Calculations on the reaction O-H* + Hf(MeCp)2Me(OMe) → O-Hf(MeCp)2Me* + MeOH (Hf(MeCp)2Me(OMe) = methoxo(methyl)bis(methylcyclopentadienyl)hafnium) at a full inhibitor layer of bis(dimethylamino)dimethylsilane (bound by SiMe2(NMe2)2 + H* → SiC4H12N* + C2H7N; 2.1 per nm²) on amorphous SiO$_2$ with 4.1 OH/nm² (1.45 nm² cell, gas at 10 Pa) with transition-state theory on rev-vdW-DF2//r2SCAN+rVV10 (remark: not checked against measurements; one patch of a glass that a learned potential made; the slab has a lower form; with estimated vibrations) yield a log10 of the net rate per site in s⁻¹ at 150 °C, ignoring competing reactions of -16.7, a log10 of the net rate per site in s⁻¹ at 250 °C, ignoring competing reactions of -14.6 and a log10 of the net rate per site in s⁻¹ at 350 °C, ignoring competing reactions of -13.2.